r²SCAN predicts that tetragonal Au1 Cu3 Ge4 Y2 (space group P-4m2) has an occupation n_4s per Ge atom of 1.5, an occupied Ge 4s band center relative to the Fermi level of -9.06 eV, an occupation n_4p per Ge atom of 3.2 and an occupied Ge 4p band center relative to the Fermi level of -3.61 eV.
r²SCAN predicts that monoclinic Ag2 Ge1 Se4 Y1 (space group Cm) has an occupation n_4d per Ag atom of 9.8, an occupied Ag 4d band center relative to the Fermi level of -3.68 eV, an occupation n_4d per Y atom of 1.8, an occupation n_4s per Ge atom of 1.8, an occupied Ge 4s band center relative to the Fermi level of -7.12 eV and an occupation n_4p per Ge atom of 2.0.
r2SCAN+rVV10 gives orthorhombic Au1 La1 S2 Se1 Sr1 (space group Cmcm) an occupation n_5d per La atom of 1.9, an occupation n_4f per La atom of 0.2, a VBM-referenced center of mass of the occupied La 4f partial DOS of -1.38 eV, an occupation n_5d per Au atom of 9.6, a VBM-referenced center of mass of the occupied Au 5d partial DOS of -3.71 eV and an occupation n_4p per Se atom of 4.9.
r²SCAN predicts that Ba5AgAu (space group P21/m) has an occupation n_5p per Ba atom of 6.0, an occupied Ba 5p band center relative to the Fermi level of -14.63 eV, an occupation n_4d per Ag atom of 9.9, an occupied Ag 4d band center relative to the Fermi level of -4.89 eV, an occupation n_5d per Au atom of 9.8 and an occupied Au 5d band center relative to the Fermi level of -4.72 eV.
r2SCAN+rVV10 gives Ag2FeSnSe4 (space group Pmn21) an occupation n_5p per Sn atom of 2.0, an occupation n_4p per Se atom of 4.7 and a VBM-referenced center of mass of the occupied Se 4p partial DOS of -3.38 eV.
r²SCAN gives rhombohedral Ce3 N8 Pa1 Sr4 (space group R-3m) an occupation n_5d per Ce atom of 1.6, an occupied Ce 5d band center relative to the Fermi level of -3.01 eV, an occupation n_4f per Ce atom of 1.0, an occupied Ce 4f band center relative to the Fermi level of -1.53 eV, an occupation n_6d per Pa atom of 1.9 and an occupied Pa 6d band center relative to the Fermi level of -3.38 eV.
r²SCAN predicts that LaNiIrGe2 (space group P4/nmm) has an occupation n_5d per Ir atom of 8.0, an occupied Ir 5d band center relative to the Fermi level of -3.08 eV, an occupation n_4s per Ge atom of 1.4, an occupied Ge 4s band center relative to the Fermi level of -9.12 eV, an occupation n_4p per Ge atom of 2.9 and an occupied Ge 4p band center relative to the Fermi level of -3.60 eV.
r²SCAN gives tetragonal Al2 Mn1 Rh3 (space group P4/mmm) an occupation n_3d per Mn atom of 5.5, an occupied Mn 3d band center relative to the Fermi level of -2.66 eV, an occupation n_4d per Rh atom of 8.5, an occupied Rh 4d band center relative to the Fermi level of -2.89 eV, an occupation n_3p per Al atom of 2.1 and an occupied Al 3p band center relative to the Fermi level of -4.21 eV.